DFT results

formula	space group	case	theory	result
rhombohedral ordered In0.8Ga0.2As	#160	-	r2SCAN+rVV10	bulk modulus 62 GPa
monoclinic Pt4SrP6	#15	-	r2SCAN	bulk modulus 154 GPa
tetragonal AlZnCdAgS4 (105)	#82	-	r2SCAN+rVV10	surface energy 0.76 J/m²
NiPt3Zn4	Cmmm	-	r2SCAN	shear modulus 69 GPa; Young's modulus 185 GPa
cubic Ga2Co3FeTi2 (110)	#224	-	r2SCAN	surface energy 2.36 J/m²
CaCoAs2O7	P21/c	-	r2SCAN+U	volume 13.1 Å³ per atom
trigonal Ba5K2Cs2O7	#164	-	r2SCAN+rVV10	magnetic moment 0.00 μB per atom
tetragonal InCuSi2P4 (211)	#82	-	r2SCAN	surface energy 1.06 J/m²
orthorhombic PtNiSi2	#31	interstitial hydrogen	r2SCAN	binding energy of one added H atom -1.11 eV; volume that one added H atom takes up 4.0 Å³; change of the cell's net moment with one H atom added 0.00 μB
triclinic Sn4HfMg4GeF30	#2	-	r2SCAN	shear modulus 26 GPa; Young's modulus 54 GPa
Cu2HfTe4	R-3m	-	r2SCAN+rVV10	formation energy -0.41 eV per atom
Ti2Ge3As	Amm2	-	r2SCAN	formation energy -0.38 eV per atom